Simulation summary

When Mn on Mo's site at the 1/2⟨111⟩ 71° mixed dislocation in Mo (molybdenum) (space group Im-3m) (slip vector 1/2⟨111⟩ on (110), line sense along ⟨111⟩, one defect per 8.1 Å of dislocation length) is calculated with PBEsol, the distance between Mn and its closest neighboring atom in the bulk is 2.7 Å, the Lowdin charge of Mn, bulk is 0.42 e and the Hirshfeld moment on the Mn atom in the bulk crystal is 2.09 μB.

When Mn on Co's site at the prismatic ⟨a⟩ edge dislocation in Co (cobalt metal) (space group P63/mmc) (b = 1/3⟨11-20⟩, ξ ∥ [0001], gliding on (1-100), periodic images of the defect 8.2 Å apart along the line) is calculated with RPBE, the distance between Mn and its closest neighboring atom in the bulk is 2.51 Å and the Lowdin charge of Mn, bulk is 0.37 e.